DFT results

1. hydroxylated monoclinic HfO2(001), with 7.6 bridging OH per nm², then modified (OH replaced by Cl: 0.9 per nm²), recoil ejection of Cl from the surface, kick along the outward normal to the Cl atom, which has 2 Cl-Hf bonds to the surface and is outermost, 1.06 nm² cell at 0 K, one trajectory after a recoil of 6.525 eV: r2SCAN molecular dynamics greatest force pulling the Cl back 1.87 eV/Å, rise of the Cl at the greatest force 0.85 Å, angle of its flight from the normal (as the Cl comes clear) 8 degrees, kinetic energy of its lateral motion (as the Cl comes clear) 0.05 eV, kinetic energy of the slab (as the Cl comes clear) 0.41 eV, largest displacement in the slab (as the Cl comes clear) 0.64 Å
2. OH-terminated a-SiO<sub>2</sub>, reconstructed, with 0.7 Cl/nm² substituted for OH, recoil ejection of Cl from the surface, 6.207 eV Cl recoil perpendicular to and away from the surface, site 0.81 Å below the outermost atom, 1 Cl–Si surface bond, cell area 1.45 nm², 0 K, one run: r2SCAN molecular dynamics (remark: a learned potential made the glass) greatest force pulling the Cl back 3.22 eV/Å, rise of the Cl at the greatest force 0.73 Å, angle of its flight from the normal (as the Cl comes clear) 43 degrees, kinetic energy of its lateral motion (as the Cl comes clear) 0.30 eV, kinetic energy of the slab (as the Cl comes clear) 0.41 eV, largest displacement in the slab (as the Cl comes clear) 0.34 Å